DFT results

[r2SCAN] hexagonal Co12NiPd3 in P-6m2, hexagonal (remark: doubtful: it includes the strain energy of another functional's geometry): mixing energy relative to Co3Ni and Co3Pd in the P-6m2 structure = 3.406 meV per atom
[HSE06] Co12Ni3Pd in P-6m2 (remark: doubtful: it includes the strain energy of another functional's geometry): mixing energy relative to Co3Ni and Co3Pd in the P-6m2 structure = -15.31 meV per atom